formula	space group	functional	bulk modulus [GPa]
NH4NaPO3F·H2O	#7	r2SCAN+rVV10	36